First-principles data

1. ZrVO4 [No. 13]: r2SCAN+U stiffness coefficient c11 448 GPa, stiffness coefficient c12 145 GPa, stiffness coefficient c13 160 GPa, stiffness coefficient c22 304 GPa, stiffness coefficient c23 182 GPa, stiffness coefficient c33 419 GPa
2. C16H14O2 [No. 4]: r2SCAN+rVV10 stiffness coefficient c46 1.7 GPa
3. HfSe2 [No. 166]: r2SCAN+rVV10 stiffness coefficient c11 123 GPa, stiffness coefficient c12 24.8 GPa, stiffness coefficient c13 8.8 GPa, stiffness coefficient c33 33.9 GPa, stiffness coefficient c44 4.6 GPa, stiffness coefficient c14 -1.2 GPa
4. Pd2AuAl [No. 123]: r2SCAN meta-GGA stiffness coefficient c11 218 GPa, stiffness coefficient c12 131 GPa, stiffness coefficient c13 150 GPa, stiffness coefficient c33 200 GPa, stiffness coefficient c44 73.5 GPa, stiffness coefficient c66 49.8 GPa
5. K3RuO3 [No. 63]: r2SCAN meta-GGA stiffness coefficient c44 14.8 GPa, stiffness coefficient c55 15.5 GPa, stiffness coefficient c66 11.9 GPa
6. Na3Co(NO2)6 [No. 148]: r2SCAN+U stiffness coefficient c15 0.6 GPa
7. Nd3TaO7 [No. 20]: r2SCAN meta-GGA stiffness coefficient c11 161 GPa, stiffness coefficient c12 82.1 GPa, stiffness coefficient c13 98.7 GPa, stiffness coefficient c22 261 GPa, stiffness coefficient c23 116 GPa, stiffness coefficient c33 299 GPa
8. In2CrWO8 [No. 65]: r2SCAN+U stiffness coefficient c44 47.8 GPa, stiffness coefficient c55 130 GPa, stiffness coefficient c66 29.9 GPa
9. Rb3K2IO6 [No. 12]: r2SCAN meta-GGA stiffness coefficient c11 78.8 GPa, stiffness coefficient c12 28.0 GPa, stiffness coefficient c13 22.5 GPa, stiffness coefficient c22 74.6 GPa, stiffness coefficient c23 10.6 GPa, stiffness coefficient c33 90.6 GPa
10. MgVSi2O6 [C2/c]: r2SCAN+U stiffness coefficient c46 -6.2 GPa
11. Ca3MgSi2O8 [No. 14]: r2SCAN meta-GGA stiffness coefficient c11 138 GPa, stiffness coefficient c12 109 GPa, stiffness coefficient c13 47.3 GPa, stiffness coefficient c22 205 GPa, stiffness coefficient c23 62.4 GPa, stiffness coefficient c33 244 GPa
12. LuAlO3 [No. 74]: r2SCAN meta-GGA stiffness coefficient c44 121 GPa, stiffness coefficient c55 71.9 GPa, stiffness coefficient c66 96.5 GPa
13. Sc2Te3 [No. 71]: r2SCAN+rVV10 stiffness coefficient c44 19.9 GPa, stiffness coefficient c55 32.8 GPa, stiffness coefficient c66 24.9 GPa
14. W3CoB3 [Cmcm]: r2SCAN meta-GGA stiffness coefficient c44 215 GPa, stiffness coefficient c55 257 GPa, stiffness coefficient c66 254 GPa
15. SrCa2Pd9 [No. 166]: r2SCAN meta-GGA stiffness coefficient c11 172 GPa, stiffness coefficient c12 87.5 GPa, stiffness coefficient c13 78.0 GPa, stiffness coefficient c33 184 GPa, stiffness coefficient c44 36.4 GPa, stiffness coefficient c14 8.0 GPa
16. C4H9N9O5 [No. 2]: r2SCAN+rVV10 stiffness coefficient c44 21.9 GPa, stiffness coefficient c55 7.2 GPa, stiffness coefficient c66 9.2 GPa, stiffness coefficient c14 -0.2 GPa, stiffness coefficient c15 0.3 GPa, stiffness coefficient c16 0.3 GPa